Calculated properties

We ran optB86b-vdW on a neutral V-on-Mg antisite (site 1 of 3) in Mg6VFeO8 (P4/mmm) (32-atom cell) and found that its density of states within about 0.4 eV of the Fermi level is 0.367 states/eV per atom, its spin polarisation near the Fermi level is 10.00 %, its net spin moment of the cell is 15.36 μB and its largest spin moment on one atom is 3.292 μB.